Simulation summary

With r²SCAN+U, we obtain for orthorhombic MgFeGeO4 (#62) a shear modulus μ of 43 GPa and a Young's modulus E of 116 GPa. With DFT-r2SCAN, we obtain for CuIn3Sb2Te2 (P-4m2) a shear modulus μ of 22 GPa and a Young's modulus E of 56 GPa. Calculations on orthorhombic MgPb2Bi2 (#36) with r²SCAN+rVV10 yield a shear modulus μ of 15 GPa and a Young's modulus E of 38 GPa. With DFT-r2SCAN, we obtain for tetragonal V6AlGe (#123) a shear modulus μ of 74 GPa and a Young's modulus E of 191 GPa. With r²SCAN+U+rVV10, we obtain for rhombohedral MgMnCl4 (#166) a shear modulus μ of 13 GPa and a Young's modulus E of 34 GPa. Calculations on monoclinic AgMn(PO4)2 (#14) with r²SCAN+U yield a shear modulus μ of 47 GPa and a Young's modulus E of 119 GPa. With DFT-r2SCAN, we obtain for Ge2N3H (Cmc21) a shear modulus μ of 69 GPa and a Young's modulus E of 157 GPa. Calculations on tetragonal Fe4Co (#139) with DFT-r2SCAN yield a shear modulus μ of 94 GPa and a Young's modulus E of 242 GPa. Calculations on tetragonal MgPd6Tl (#107) with DFT-r2SCAN yield a shear modulus μ of 41 GPa and a Young's modulus E of 113 GPa. With DFT-r2SCAN, we obtain for orthorhombic Pd2B (#58) a shear modulus μ of 49 GPa and a Young's modulus E of 136 GPa. Calculations on AgNb2Se4 (P3m1) with r²SCAN+rVV10 yield a shear modulus μ of 26 GPa and a Young's modulus E of 68 GPa. Calculations on orthorhombic Sn3GeO8 (#71) with r²SCAN+rVV10 yield a shear modulus μ of 101 GPa and a Young's modulus E of 263 GPa. With DFT-r2SCAN, we obtain for Zn2PbSiAs4 (I-4) a shear modulus μ of 37 GPa and a Young's modulus E of 92 GPa. With DFT-r2SCAN, we obtain for Na5NbO5 (C2/c) a shear modulus μ of 31 GPa and a Young's modulus E of 80 GPa. Calculations on Pr3Mg2Zn9 (Immm) with r²SCAN+rVV10 yield a shear modulus μ of 38 GPa and a Young's modulus E of 96 GPa. Calculations on monoclinic Fe6Ga2Al (#12) with DFT-r2SCAN yield a shear modulus μ of 57 GPa and a Young's modulus E of 152 GPa. With r²SCAN+rVV10, we obtain for tetragonal Ca4Te3S (#123) a shear modulus μ of 30 GPa and a Young's modulus E of 73 GPa. With DFT-r2SCAN, we obtain for trigonal Sr3Si6O9N4 (#143) a shear modulus μ of 59 GPa and a Young's modulus E of 145 GPa. Calculations on ZnFe(CO3)2 (R-3) with r²SCAN+U yield a shear modulus μ of 50 GPa and a Young's modulus E of 133 GPa. As measured, TiAl3 (tI8, I4/mmm) has a shear modulus of 93 GPa (polycrystal, average of single-crystal constants). As measured, TiAl3 (I4/mmm) has a Young's modulus of 215 GPa. Calculations on L12 TiAl3 (Pm-3m) with DFT-r2SCAN yield a shear modulus μ of 79 GPa and a Young's modulus E of 192 GPa. With r²SCAN+U, we obtain for monoclinic Ba3Ru2O9 (#15) a shear modulus μ of 31 GPa and a Young's modulus E of 80 GPa. Calculations on Mn3TeO6 (R-3) with r²SCAN+U yield a shear modulus μ of 51 GPa and a Young's modulus E of 136 GPa. With r²SCAN+rVV10, we obtain for orthorhombic Ba3CeTe7 (#44) a shear modulus μ of 15 GPa and a Young's modulus E of 38 GPa. With r²SCAN+rVV10, we obtain for orthorhombic BaPtAs2 (#63) a shear modulus μ of 33 GPa and a Young's modulus E of 88 GPa.